Calculated properties

With AM05, we obtain for the intermetallic TaNb2Mn3 (110) surface in P4/mmm (6.4 Å thick) (remark: doubtful: it includes the strain energy of another functional's geometry) a surface energy of 3.29 J/m².

With MACE-MPA-0 (machine-learned potential), we obtain for the Sb(Bi) defect in intermetallic BaBi3 in Pm-3m (1-in-24 replacement) a substitution energy of 0.09 eV.

With r²SCAN, we obtain for the (10-10) face of rubidium potassium rhodium chloride Rb2KRhCl6 in P-3m1 (12.1 Å thick) an electron affinity of 3.30 eV.

With LDA, we obtain for the (100) surface of CaSbO4 in P-1 (15.4 Å film) an electron affinity of 4.67 eV.

Calculations on the (100) face of cobalt vanadium oxide CoVO4 in Cmcm (8.1 Å thick) with r²SCAN+rVV10 (remark: doubtful) yield a magnetic moment of 0.22 μB per atom.

Calculations on the Ba2SiO2S2 (010) surface in P21/m (15.1 Å thick) with HSE12s yield an ionization energy of 6.16 eV.

With rVV10, we obtain for AgSb2Te4 in R-3m a formation energy of -0.08 eV per atom.

Calculations on the NiHf2AsP (10-10) surface in P63/mmc (6.5 Å thick) with HSE06 yield a work function of 3.99 eV.

Calculations on the neutral Pt(Sn) defect in intermetallic CoPt9Sn2 in P4/mmm (periodic cell with 24 atoms) with PBEsol (remark: not the ground state) yield a density of states within about 0.4 eV of the Fermi level of 1.004 states/eV per atom, a spin polarisation near the Fermi level of -17.14 % and a largest spin moment on one atom of 2.182 μB.

Calculations on the AuAsTe (010) surface in Cm (6.0 Å thick) with LDA yield a work function of 5.10 eV.

Calculations on the (11-20) face of lanthanum rhodium selenide La2RhSe in R-3m (6.2 Å thick) with r²SCAN+SOC yield a work function of 3.01 eV.

With r²SCAN, we obtain for intermetallic Sc4Pd2CuIn in R-3m a formation energy of -0.66 eV per atom.

With r²SCAN, we obtain for HfV in Pm-3m a calculated band gap of 0.00 eV.

With HSE06+D3(BJ), we obtain for the neutral V(Bi) defect in bismuth nitride BiN9 in P-1 (periodic cell with 40 atoms) a calculated widest gap near the Fermi level of 2.196 eV, a calculated gap between filled and empty levels of 0.647 eV, a net spin moment of the cell of 3 μB and a largest spin moment on one atom of 0.241 μB.

Calculations on the intermetallic Hf4TiZn5 (101) surface in P4/mmm (9.5 Å thick) with BEEF-vdW yield a calculated band gap of 0.00 eV.

Calculations on the (001) face of KNO2 (potassium nitrite) in P21/c (16.8 Å thick) with HSE06 yield a mean distance to the nearest neighbour of 1.625 Å, a distance between the film's outermost nuclei of 15.41 Å and a shortest distance between two atoms of 1.235 Å.

With PET-OMat-S (machine-learned potential), we obtain for the barium nickel fluoride Ba2NiF6 in P-3m1 an elastic constant C44 of 29.55 GPa, a Poisson's ratio (Hill average) of 0.307, a longitudinal speed of sound in a polycrystal of 4.485 km/s, a transverse speed of sound in a polycrystal of 2.366 km/s and an elastic Debye temperature of 319.4 K.

With PBEsol, we obtain for the (110) face of cobalt gallium germanide Co2GaGe in Fm-3m (4.0 Å thick) (remark: doubtful) a largest spin moment on one atom of 0.166 μB.

Calculations on the In(Al) defect (site 2 of 4) in aluminum hafnium zirconium carbide Al4HfZr2C6 in R3m (1-in-16 replacement) with PBEsol yield a density of states within about 0.4 eV of the Fermi level of 0.150 states/eV per atom.

With r²SCAN+rVV10, we obtain for the (11-20) face of zirconium nickel germanide ZrNiGe in P63mc (8.1 Å thick) a surface energy of 2.47 J/m².

With r²SCAN, we obtain for the Ga(Ge) defect in AlMo4GeC2 in P-6m2 (1-in-4 replacement) a density of states within about 0.4 eV of the Fermi level of 0.548 states/eV per atom.

With HSE06, we obtain for the intermetallic Pd7Cu4Ga (10-10) surface in P-3m1 (11.0 Å thick) (remark: doubtful: it includes the strain energy of another functional's geometry) a surface energy of 1.44 J/m².

With HSE06, we obtain for the V3PN (110) surface in Cmcm (11.7 Å thick) (remark: doubtful: it includes the strain energy of another functional's geometry) a surface energy of 2.29 J/m².

Calculations on the Ni(Ru) defect in strontium ruthenium oxide SrRu2O6 in P-31m (1-in-6 replacement) with r²SCAN yield a calculated gap between filled and empty levels of 0.000 eV.